transition-state theory on HSE06-D3(BJ)//r2SCAN+rVV10 with a ωB97M-V cluster correction gives the reaction O-Zr(NEtMe)3* + H2S → O-Zr(NEtMe)2(SH)* + HNEtMe (co-reactant's ligand exchange; following O-H* + Zr(NEtMe)4 → O-Zr(NEtMe)3* + HNEtMe; the grafted Zr is bonded to one O and one OH of the surface) on α-cristobalite SiO2(101) with 4.9 single silanols per nm² (1.63 nm² cell) (remark: r2SCAN+rVV10 missed its lab check on barriers) a lg(r/s⁻¹) per vacant site for reaction from the gas phase at 400 °C and 1 Torr of 4.8, a log k (k in s⁻¹) for crossing the barrier from an intermediate, 100 °C of 1.7, a log k (k in s⁻¹) for crossing the barrier from an intermediate, 200 °C of 3.5, a log k (k in s⁻¹) for crossing the barrier from an intermediate, 300 °C of 4.7 and a log k (k in s⁻¹) for crossing the barrier from an intermediate, 400 °C of 5.5.